First-principles data

crystal & case & functional & remark & quadrupole coupling C_Q of ¹⁷O [MHz] \\
\hline
reduced-density amorphous InGaZnO$_4$ (ρ = 5.24 g cm⁻³) & O atom (bonded to 2 In, 1 Ga and 1 Zn; to 1 In, 1 Ga and 1 Zn without the defect; 3.97 Å from the defect) at an O vacancy (charge 0; the missing O was bonded to 2 In and 2 Zn; nearest metals In at 2.1 Å, In at 2.1 Å, Zn at 2.5 Å, Zn at 2.6 Å and Ga at 3.7 Å) & LAK on r2SCAN geometries & such values missed their lab check; a learned potential made the glass; includes a lasting rearrangement of the glass & 2.08 \\